Q: What does DFT (PBEsol) give for tetragonal TiO₂ (space group P4₂/nmc, #137)?
A: The energy of formation is -3.05 eV per atom.
When TiO2 (phase not stated) is measured, the formation enthalpy is -218 kcal/mol (298 K).